DFT results

PdNiSi (Amm2), (010) surface, 11.2 Å film | r2SCAN | density of states within about 0.2 eV of the Fermi level 0.328 states/eV per atom
orthorhombic PdPt3Co4 (Pmmm) | EAM (force field) | shear modulus (Hill average) 66.66 GPa | Young's modulus (Hill average) 182.2 GPa | Poisson's ratio (Hill average) 0.367
hexagonal SnMn3 (P6_3/mmc) | LDA | net moment 1.25 μB/atom
CrOBr (Pmmn), sheet, 2 layers | r²SCAN+rVV10 | ionization energy 5.97 eV
monoclinic AlPN2 (C2/m) | PBE0@PBE | calculated band gap 2.92 eV
cubic SnTa6Sb (Pm-3) | SevenNet-l3i5 (machine-learned potential) | energy of formation -0.08 eV/atom
monoclinic BiSbTe3 (P2/m), sheet, 1-layer slab | PBE+D3(BJ) | electron affinity 4.24 eV
CdI2-type MgI2, sheet, 2-layer slab | r2SCAN | electron affinity 2.49 eV
orthorhombic Ga2SrSe4 (Cccm), neutral argon interstitial (Ar_i), 28 atoms per supercell, pure elements as reference | PBEsol | defect formation energy 0.66 eV
Fe3CoNi2 (Pmmm), Ga substituting for Ni, 1 in 12 | PBE | substitution energy -0.37 eV
monoclinic NiPtFe2 (C2/m) | PBE | shortest distance between two atoms 2.516 Å
rhombohedral Cu4NiCo (R-3m) | PBEsol | lattice constant a 3.822 Å | lattice constant c 18.72 Å
orthorhombic Ir2RuTiO8 (Pmmm) | r2SCAN | density of states within about 0.4 eV of the Fermi level 0.475 states/eV per atom
tetragonal Sc2MgS4 (I4_1/amd), substitutional lead on the scandium site (Pb_Sc), sublattice concentration 1/8 | PBEsol | lattice constant a 7.527 Å | lattice constant c 10.69 Å | mean distance from the doped site to its 6 nearest neighbours 2.754 Å | change in volume per atom 2.159 %
orthorhombic HfGeSi2O8 (C222) | r2SCAN | volume 10.4 Å³/atom
MnNiP2S6 (C2), sheet, 1 layer | rev-vdW-DF2 | largest spin moment on one atom 4.247 μB
zinc blende GaP (F-43m), (110) surface, 9.7 Å thick film | PBE | ionization energy 5.33 eV; vs measured: ionisation energy = 5.98 eV (single crystal, (110) face, 1x1 surface)
Bi3SbS6, substitutional lead on the bismuth site (Pb_Bi) (site 2 of 3) in a sheet, sublattice concentration 1/6 | revTPSS (remark: doubtful) | work function 6.07 eV
orthorhombic Ge3Si (Imm2), (010) surface, 13.1 Å film with H-terminated surfaces | r²SCAN+D3(BJ) | ionization energy 4.38 eV
CrB-type SrSi (Cmcm), (001) surface, 6.1 Å film | PBE | mean distance to the nearest neighbour 2.820 Å | distance between the film's outermost nuclei 4.455 Å | shortest distance between two atoms 2.380 Å
CoCu (C2/m), (100) surface, 8.2 Å film | MEAM (force field) | surface energy 1.49 J/m2
wurtzite MgO (P63mc), (10-10) surface, 5.7 Å film | LDA | calculated band gap 2.96 eV; vs measured: bulk MgO (Fm-3m): band gap = 7.83 eV
rhombohedral SnSi3C2Ge2 (R3m), substitutional bismuth on the tin site (Bi_Sn), sublattice concentration 1/4 | PBE+D3 (remark: doubtful: it includes the strain energy of another functional's geometry) | substitution energy 1.73 eV
Pd4Te5Se3 (R3) | PET-OMAD-S (machine-learned potential) | bulk modulus 84 GPa